[r2SCAN meta-GGA] Ni at the Σ3 (111)[1-10] symmetric tilt grain boundary of bcc Mo, substituting on the most open Mo site, one solute atom per 0.69 nm² (remark: this method missed its lab check): segregation energy from a substitutional site in bulk Mo (negative if bound) = -0.62 eV